Calculations on (001)-oriented polar orthorhombic Hf0.5Zr0.5O2 (space group Pca2_1) between short-circuited (110)-oriented tungsten electrodes (8 cation planes thick, ordered alloy, bcc W strained to fit the film, abrupt single-domain model, polarization counted from cubic fluorite, with 1/2 N added for each outermost cation at its top interface, polarized away from the top interface, planes counted from the interface that the polarization points away from) with r2SCAN+rVV10 (remark: not checked against measurements) yield a density of states at the Fermi level in cation plane 1 of 0.065 per eV per cation, a density of states at the Fermi level in cation plane 2 of 0.0042 per eV per cation, a density of states at the Fermi level in cation plane 3 of 0.00018 per eV per cation, a density of states at the Fermi level in cation plane 4 of 1.9e-05 per eV per cation, a density of states at the Fermi level in cation plane 5 of 4.5e-05 per eV per cation and a density of states at the Fermi level in cation plane 6 of 0.00055 per eV per cation. Calculations on a shorted capacitor of tetragonal (P4mm) KNbO3 (001) between Ir(001) electrodes (17 cation planes thick, ending in KO, fcc Ir strained to fit the film, abrupt single-domain model, planes counted from the interface that the polarization points away from) with r2SCAN+rVV10 (remark: not checked against measurements) yield a density of states at the Fermi level in cation plane 1 of 0.049 per eV per cation, a density of states at the Fermi level in cation plane 2 of 0.042 per eV per cation, a density of states at the Fermi level in cation plane 3 of 0.00090 per eV per cation, a density of states at the Fermi level in cation plane 4 of 0.0033 per eV per cation, a density of states at the Fermi level in cation plane 5 of 5.2e-05 per eV per cation and a density of states at the Fermi level in cation plane 6 of 0.00034 per eV per cation. With r2SCAN+rVV10, we obtain for the Ru(0001)/w-Al0.67Sc0.33N(0001)/Ru(0001) junction in short circuit (6 cation planes thick, ordered alloy with zigzag chains of the rarer cation, hcp Ru strained to fit the film, abrupt single-domain model, planes counted from the interface that the polarization points away from) (remark: not checked against measurements) a density of states at the Fermi level in cation plane 1 of 0.027 per eV per cation, a density of states at the Fermi level in cation plane 2 of 0.0027 per eV per cation, a density of states at the Fermi level in cation plane 3 of 0.00064 per eV per cation, a density of states at the Fermi level in cation plane 4 of 0.0013 per eV per cation, a density of states at the Fermi level in cation plane 5 of 0.013 per eV per cation and a density of states at the Fermi level in cation plane 6 of 0.050 per eV per cation. With r2SCAN+rVV10, we obtain for a shorted capacitor of tetragonal (P4mm) PbTiO3 (001) between RuO2-ended SrRuO3(001) electrodes (25 cation planes thick, ending in PbO, cubic perovskite SrRuO3 strained to fit the film, abrupt single-domain model, planes counted from the interface that the polarization points away from) (remark: not checked against measurements) a density of states at the Fermi level in cation plane 1 of 0.064 per eV per cation, a density of states at the Fermi level in cation plane 2 of 0.017 per eV per cation, a density of states at the Fermi level in cation plane 3 of 0.0017 per eV per cation, a density of states at the Fermi level in cation plane 4 of 0.00044 per eV per cation, a density of states at the Fermi level in cation plane 5 of 3.4e-05 per eV per cation and a density of states at the Fermi level in cation plane 6 of 1.4e-05 per eV per cation. With r2SCAN+rVV10, we obtain for (001)-oriented polar orthorhombic Hf0.5Zr0.5O2 (space group Pca2_1) between short-circuited (110)-oriented nickel electrodes (fcc nickel strained onto a cation-ordered film of 8 cation planes, sharp-interface monodomain model, polarization relative to the cubic CaF₂-type structure, first plane at the tail of the polarization vector) (remark: not checked against measurements) a density of states at the Fermi level in cation plane 1 of 0.030 per eV per cation, a density of states at the Fermi level in cation plane 2 of 0.0016 per eV per cation, a density of states at the Fermi level in cation plane 3 of 0.00011 per eV per cation, a density of states at the Fermi level in cation plane 4 of 9.8e-06 per eV per cation, a density of states at the Fermi level in cation plane 5 of 2.8e-05 per eV per cation and a density of states at the Fermi level in cation plane 6 of 0.00037 per eV per cation. Calculations on a hexagonal wurtzite AlN(0001) slab between the Ti-terminated (111) surfaces of two TiN electrodes shorted together (tFE = 10 cation layers, B1-TiN strained to the FE lattice, abrupt monodomain model, layer 1 at the interface P points away from) with r2SCAN+rVV10 (remark: not checked against measurements) yield a density of states at the Fermi level in cation plane 1 of 0.026 per eV per cation, a density of states at the Fermi level in cation plane 2 of 0.0015 per eV per cation, a density of states at the Fermi level in cation plane 3 of 0.00022 per eV per cation, a density of states at the Fermi level in cation plane 4 of 2e-05 per eV per cation, a density of states at the Fermi level in cation plane 5 of 2e-06 per eV per cation and a density of states at the Fermi level in cation plane 6 of 3.5e-06 per eV per cation. With r2SCAN+rVV10, we obtain for a short-circuited Pt(111)/wurtzite Al0.67Sc0.33N(0001)/Pt(111) capacitor (8 cation planes thick, ordered alloy with zigzag chains of the rarer cation, at +1% biaxial strain, fcc Pt strained to fit the film, abrupt single-domain model, planes counted from the interface that the polarization points away from) (remark: not checked against measurements) a density of states at the Fermi level in cation plane 1 of 0.021 per eV per cation, a density of states at the Fermi level in cation plane 2 of 0.0042 per eV per cation, a density of states at the Fermi level in cation plane 3 of 0.00045 per eV per cation, a density of states at the Fermi level in cation plane 4 of 0.00014 per eV per cation, a density of states at the Fermi level in cation plane 5 of 0.00040 per eV per cation and a density of states at the Fermi level in cation plane 6 of 0.0011 per eV per cation. With r2SCAN+rVV10, we obtain for a hexagonal wurtzite Zn0.67Mg0.33O(0001) slab between the Ti-terminated (111) surfaces of two TiN electrodes shorted together (8 cation planes thick, ordered alloy with zigzag chains of the rarer cation, rock-salt TiN strained to fit the film, single domain, planes counted from the interface that the polarization points away from) (remark: not checked against measurements; the electrode is strained by up to 6.1%; an interface reacted) a density of states at the Fermi level in cation plane 1 of 0.059 per eV per cation, a density of states at the Fermi level in cation plane 2 of 0.033 per eV per cation, a density of states at the Fermi level in cation plane 3 of 0.0099 per eV per cation, a density of states at the Fermi level in cation plane 4 of 0.0024 per eV per cation, a density of states at the Fermi level in cation plane 5 of 0.00066 per eV per cation and a density of states at the Fermi level in cation plane 6 of 0.0038 per eV per cation.